Computed values

Task: estimate the r2SCAN+rVV10 result for MgMn2Te3 (space group P4/nmm).
Answer: maximum atomic magnetic moment μ_max 4.26 μB, J_s 0.00 T and lowest energy among non-FM spin configurations, referenced to FM -300 meV per magnetic atom

Q: What does r2SCAN+U give for Ba2VO(PO4)2·H2O (space group Cm, No. 8)?
A: The maximum atomic magnetic moment μ_max is 0.73 μB, the J_s is 0.00 T and the lowest energy among non-FM spin configurations, referenced to FM is -2 meV per magnetic atom.